Simulation summary

an isolated pair of neutral Ne and Br atoms, lowest electronic state found, head-on collision, by centre-of-mass energy by scalar-relativistic CCSD(T) (remark: not checked against measurements) → closest-approach distance at 1 eV 2.094 Å, closest-approach distance at 3 eV 1.797 Å, closest-approach distance at 10 eV 1.456 Å, closest-approach distance at 30 eV 1.149 Å, closest-approach distance at 100 eV 0.879 Å, closest-approach distance at 300 eV 0.667 Å
non-crystalline InGaZnO₄, O atom (neighbours Ga at 1.86 Å (which has 4 O), Zn at 1.99 Å (4 O), In at 2.14 Å (6 O); 2.71 Å from the defect) at an O vacancy (charge 0; the missing O was bonded to 3 In and 1 Zn; nearest metals In at 1.5 Å, In at 2.0 Å, In at 2.4 Å, Zn at 2.5 Å and Zn at 3.1 Å) by LAK with a full core hole on r2SCAN geometries (remark: such values missed their lab check; a learned potential made the glass) → defect-induced shift of the same atom's O K-edge onset -0.08 eV, shift in the center of gravity of the O K-edge absorption relative to the same atom without the defect -0.15 eV
gas-phase dissociative electron attachment e⁻ + HfCp2Br2 → HfCp2Br⁻ + Br by ωB97M-V//ωB97X-D3(BJ) (remark: not checked against measurements) → thermodynamic threshold (T = 0 K) 3.45 eV
Mo(N(CH3)2)3 adsorbed on Mo(111) by r2SCAN+rVV10//rev-vdW-DF2 (remark: the same calculation in rev-vdW-DF2 missed its lab check) → formation energy w.r.t. Mo(s) + CH₄(g) + NH₃(g) + H₂(g) 2.39 eV
clean α-Al₂O₃(0001) surface, C atom (bonded to 3 H and C) of intact adsorbed Pt(MeCp)Me3, coverage 0.73 per nm² by r2SCAN ΔSCF on r2SCAN+rVV10 geometries (remark: not checked against measurements) → core-level C 1s binding-energy shift (relative to C bonded to 3 H and C in gaseous Pt(MeCp)Me3) -0.67 eV, initial-state part of the C 1s shift (relative to C bonded to 3 H and C in gaseous Pt(MeCp)Me3) 0.22 eV, final-state (screening) part of the C 1s shift (relative to C bonded to 3 H and C in gaseous Pt(MeCp)Me3) -0.89 eV
gas-phase reaction PH2(CF3) → PH2 + CF3 by a collision-limit estimate on ωB97M(2)//PBE0-D3(BJ) (remark: not checked against measurements) → log10 of an upper bound on the high-pressure rate constant in s⁻¹ at 200 °C -15.4, log10 of an upper bound on the high-pressure rate constant in s⁻¹ at 300 °C -9.6, log10 of an upper bound on the high-pressure rate constant in s⁻¹ at 400 °C -5.5
Y-doped wurtzite AlN with Y on 16.7% of cation sites, (0001) film at -3% biaxial strain, one quasi-random Al40Y8N48 cell, single domain by r2SCAN+rVV10 (remark: not checked against measurements) → C11 349 GPa, C12 169 GPa, C13 127 GPa, C33 352 GPa, C44 78 GPa
gas-phase dissociative ionization e⁻ + TaPhF4 → TaPhF3⁺ + F + 2 e⁻ by ωB97M-V//ωB97X-D3(BJ) (remark: not checked against measurements) → thermodynamic threshold (T = 0 K) 12.71 eV
a-In–Ga–Zn–O with cation ratio In:Ga:Zn = 2:2:1, Zn atom (bonded to 5 O at 1.99 to 2.14 Å), defect-free, quenched sample 5 by r2SCAN with semicore states (remark: such values missed their lab check; a learned potential made the glass) → ⁶⁷Zn quadrupole coupling C_Q (eQV_zz/h) -12.1 MHz
bare Si(100) surface with buckled (asymmetric) dimers ordered p(2×2), reaction MgCp2 → Mg(C5H5)* + C5H5* (dissociative adsorption), 1.18 nm² cell by RPBE//r2SCAN+rVV10 (remark: r2SCAN+rVV10 missed its lab check on barriers) → activation barrier relative to an intermediate 0.72 eV, transition state energy with respect to the isolated reactants 0.33 eV, reverse activation barrier with an intermediate as starting state 0.59 eV
substrate-free HfO₂ film with a thickness of 8 cation layers, cut parallel to the (111) plane of the polar Pca21 crystal, polar axis c, with 4 × (O replaced by 2 F) on each face per 45 Å² cell by r2SCAN+rVV10 (remark: not checked against measurements) → interlayer relaxation between cation layers 7 and 8 relative to the bulk (numbered from the positive polar surface) 14.6 %
gaseous benzotriazole, N atom (bonded to H, C and N), isolated molecule by PBEsol ΔSCF on r2SCAN+rVV10 geometries → N 1s binding energy (referenced to the vacuum level, calibrated to one measured line) 406.98 eV, XPS chemical shift of N 1s vs. N bonded to 3 H in NH₃(g) 1.46 eV
monoclinic (P21/c) HfO2 with Al on 12.5% of the cation sites and compensating vacancies on 3.12% of the O sites, stress-free, one quasi-random Hf28Al4O62 cell by HSE06 (remark: not checked against measurements) → shortest edge length of the pseudo-cubic unit cell 5.064 Å, length of the middle pseudocubic axis 5.132 Å, max(apc, bpc, cpc) 5.259 Å
NH₂/H-terminated AlN(101̄0) (one NH₂ on each surface Al, one H on each surface N), band of the Al-N stretch of NH bonded to Al and Hf (mixed with the motion of the slab's own bonds; one mode per cell) at the reacting site after the step N-H* + Hf(NMe2)4 → N-Hf(NMe2)3* + HNMe2, 0.9 nm² cell by PBEsol (remark: the product may have lower forms) → ν̃_harm 784 cm⁻¹
amorphous SiO2 on rutile SnO2(101), model's 81 O atoms bonded to three Sn in the rutile SnO2 in a stack by PBEsol on HSE06 geometries (remark: atoms' shifts narrowly missed their lab check; one small model of the interface) → mean initial-state O 1s binding-energy shift (relative to the mean line inside the rutile SnO2) 0.03 eV, lowest initial-state O 1s binding-energy shift (relative to the mean line inside the rutile SnO2) -0.35 eV, highest initial-state O 1s binding-energy shift (relative to the mean line inside the rutile SnO2) 0.56 eV
titanium monosilicide (TiSi) (Pnma), Pᵢ defect by LAK + defect scattering theory (remark: not checked against measurements; only the initial slope, as a whole at.% may add far less) → average residual resistivity per at.% over crystal directions, dilute limit 112 μΩ cm per at.%
reaction Ir(C2H4)2(Cp)* → Ir(cyclo[CCHCHCHCH])(C2H4)2* + H* on Ir(211) by harmonic transition-state theory on RPBE//rev-vdW-DF2 (remark: it probably has a faster way to split; no saddle was found on the path) → log10 of the forward rate constant in s⁻¹ at 200 °C 9.3, log10 of the forward rate constant in s⁻¹ at 300 °C 10.1, log10 of the forward rate constant in s⁻¹ at 400 °C 10.7, base-10 logarithm of the per-site reverse rate constant in s⁻¹ at 300 °C and unit coverages -11.2, reactive sticking coefficient at 300 °C (log10) -1.7
N atom transfer from adsorbed CH₃N to the Al-terminated Al₃Ta(110) surface, leaving CH₃* by optB88-vdW//rev-vdW-DF2 (remark: the same calculation in rev-vdW-DF2 missed its lab check) → activation energy from the adsorbed reactant 2.03 eV
amorphous In-Ga-Zn oxide (In:Ga:Zn = 2:1:3), Ga atom (bonded to 4 O; 2.76 Å from the defect) at interstitial H (charge -1; as a hydroxyl; nearest metals Ga at 2.4 Å, Zn at 2.5 Å, Zn at 2.5 Å, In at 2.5 Å and Zn at 2.6 Å) by LAK on r2SCAN geometries (remark: such values missed their lab check; a learned potential made the glass; it may ionize in a larger cell; metals trap two of the electrons, and in HSE06 such forms are almost never as stable as charge +1; includes a lasting rearrangement of the glass) → NQCC C_Q for Ga-71 18.2 MHz
MoCl₅(ads) → MoCl₄(ads) + Cl(ads) on hexagonal MoSi₂(101̄1) (Si termination) by harmonic transition-state theory on rev-vdW-DF2 (remark: this method missed its lab check on barriers; the surface itself rearranges; it probably has a faster way to split) → log10 of the forward rate constant in s⁻¹ at 200 °C 10.5, log10 of the forward rate constant in s⁻¹ at 300 °C 11.0, log10 of the forward rate constant in s⁻¹ at 400 °C 11.3, base-10 logarithm of the per-site reverse rate constant in s⁻¹ at 300 °C and unit coverages 5.0, reactive sticking coefficient at 300 °C (log10) 0.0
HfF4(100) with one added HfF4 unit, ligand transfer F* + Si(CH3)4 → CH3* + SiF(CH3)3, which hands CH3 to the added Hf atom (originally bonded to 6 F), 1.52 nm² cell by HSE06-D3(BJ)//r2SCAN+rVV10 (remark: not checked against measurements) → adsorption energy before reaction (negative if bound) -0.49 eV, reaction energy at infinite separation of both reactants and products 0.71 eV, ΔE from separated reactants to adsorbed products, prior to desorption -0.27 eV, desorption energy of the product molecule 0.98 eV
first intermediate in the aqueous cleavage of the Si-O bond of SiF3-OSi(OSiH3)3 (a cluster model of SiO2) by F⁻, 3 further explicit waters, etchant at 1 mol/L, associative path; at this point: adduct by B3LYP-D4/C-PCM → length of the Si–O bond to the leaving group 1.650 Å
gas-phase dissociative ionization e⁻ + SiMe2(NHtBu) → SiMe2⁺ + NHtBu + 2 e⁻ by B2GP-PLYP-D3(BJ)//ωB97X-D3(BJ) (remark: not checked against measurements) → thermodynamic threshold (T = 0 K) 10.87 eV
8-formula-unit perovskite SrHfO₃ cell containing 2 Al in place of Hf and 1 vacant O site, lowest arrangement found, stress-free, space group Amm2, pseudocubic axes a ≤ b ≤ c by PBEsol on r2SCAN+rVV10 geometries (remark: not checked against measurements) → mean Z*aa(Al) 3.61 e, mean Born effective charge Z*bb of Al 3.61 e, ⟨Z*cc⟩ of Al 2.11 e, mean Z*aa(O) -2.61 e, mean Born effective charge Z*bb of O -2.61 e, ⟨Z*cc⟩ of O -2.56 e
gold (Au) (Fm3̄m), Hf substituting for Au at an intrinsic stacking fault (ISF) on (111) by r2SCAN (VASP) → Bader charge on Hf at the site closest to the fault plane 2.0 e, distance from Hf on the site closest to the fault plane to its nearest Au neighbor 2.891 Å, Hf off-site displacement (site nearest the fault plane) 0.01 Å, QTAIM charge of Hf at a site remote from the fault 2.0 e, d_min(Hf–Au) far from the fault 2.890 Å, off-center displacement of Hf far from the fault 0.00 Å
clean W(110), inhibitor layer of butylphosphonic acid (bound by BuPO3H2 → PC4H10O3* + ½ H2), 1.48 nm² cell by RPBE//r2SCAN+rVV10 (remark: r2SCAN+rVV10 missed its lab check on layers' densities and losses) → differential adsorption reaction energy per molecule, 4 → 4.7 molecules/nm² (negative = exothermic) -0.22 eV
gaseous BF(OH2), name: aquafluoroboron by ωB97M-V//ωB97X-D3(BJ) (remark: the neutral has a lower form) → ground-state spin multiplicity (2S + 1) 1
interstitial H near the interface of monoclinic HfO2(001) on amorphous SiO2, 1.6 Å into the amorphous SiO2 from interface 1, bonded to 1 O at charge +1, bonded to 1 Si at charge -1 by r2SCAN (remark: one site in one model; includes a wider rearrangement of the stack; the H stays a proton, with its electrons on the stack's own atoms; the same calculation in HSE06 missed its lab check) → effective electron correlation energy, U_eff, of the defect in charge state 0 -2.27 eV
clean Ru(0001), (cyclopentadienyl)tris(dimethylamido)hafnium adsorbed on a full inhibitor layer of benzenethiol (bound by PhSH → C6H5* + S* + ½ H2; 1.9 per nm²), 1.57 nm² cell by transition-state theory on optB88-vdW//r2SCAN+rVV10 (remark: not checked against measurements; with estimated vibrations) → molecular desorption activation energy from the local Arrhenius slope at 250 °C 0.95 eV, common logarithm of k_des in s⁻¹ for the molecularly adsorbed species leaving intact at 150 °C 7.7, common logarithm of k_des in s⁻¹ for the molecularly adsorbed species leaving intact at 250 °C 9.9, common logarithm of k_des in s⁻¹ for the molecularly adsorbed species leaving intact at 350 °C 11.4
a-In–Ga–Zn–O with cation ratio In:Ga:Zn = 5:1:6, O atom (bonded to 1 In and 3 Zn; 3.36 Å from the defect) at an O vacancy (charge 0; the missing O was bonded to 2 In, 1 Ga and 1 Zn; nearest metals Ga at 1.6 Å, In at 1.8 Å, Zn at 2.3 Å, In at 2.7 Å and In at 3.5 Å) by r2SCAN (remark: not checked against measurements; a learned potential made the glass; with the core hole its sign may differ) → initial-state oxygen 1s core-electron binding energy minus its mean value in the film without defects -0.44 eV, O 1s binding energy shift without final-state effects, relative to the same atom in the absence of the defect 0.19 eV
EI fragmentation AlCl₃(NH₃) + e⁻ → [NH₃]⁺ + AlCl₃ + 2e⁻ (gas phase) by PBE0-D3(BJ)//ωB97X-D3(BJ) (remark: not checked against measurements) → thermodynamic threshold (T = 0 K) 11.61 eV
a-In–Ga–Zn–O with cation ratio In:Ga:Zn = 3:1:1, O atom (bonded to 4 In; 2.88 Å from the defect) at an O vacancy holding one H (charge +1; as H on metal; the missing O was bonded to 3 In and 1 Ga; nearest metals Ga at 1.7 Å, In at 2.3 Å, In at 2.6 Å, In at 2.7 Å and In at 3.3 Å) by r2SCAN (remark: not checked against measurements; a learned potential made the glass; without the cell's charged background, about 0.2 eV higher per unit of positive charge; with the core hole its sign may differ) → initial-state oxygen 1s core-electron binding energy minus its mean value in the film without defects 0.48 eV, O 1s binding energy shift without final-state effects, relative to the same atom in the absence of the defect 0.09 eV